Simulation summary

transition-state theory on RPBE//r²SCAN+rVV10 run on α-cristobalite SiO2(101) with 4.9 F per nm², etch step (*O)2SiF2 + COF2(g) → (*O)SiF3 + *OCOF (COF2 breaking the Si-O back bond; once the site has reacted with 1 HF), 1.63 nm² cell (remark: r2SCAN+rVV10 missed its lab check on barriers) finished: log10 of the reaction rate per free site in s⁻¹ from the gas phase at 1 Torr and 25 °C = -41.8, log10 of the reaction rate per free site in s⁻¹ from the gas phase at 1 Torr and 250 °C = -23.8, log10 of the reaction rate per free site in s⁻¹ from the gas phase at 1 Torr and 600 °C = -14.0
transition-state theory on RPBE//r²SCAN+rVV10 run on Si(111):F with one F per top Si, etch step ClF3(g) → ClF (near the surface, with no covalent bond to it) + 2 F (together on the site's own Si), with the surface's Si-Si (the named bond) parted (the first reaction of ClF3 near the Si-Si back bond of (*Si)3SiF), 1.15 nm² supercell (remark: r2SCAN+rVV10 missed its lab check on barriers; a structure isn't fully relaxed; another bond may react more easily) finished: log10 of the reaction rate per free site (s⁻¹) from the gas at 1 Torr and 25 °C = -8.9, log10 of the reaction rate per free site (s⁻¹) from the gas at 1 Torr and 250 °C = -4.3, log10 of the reaction rate per free site (s⁻¹) from the gas at 1 Torr and 600 °C = -1.6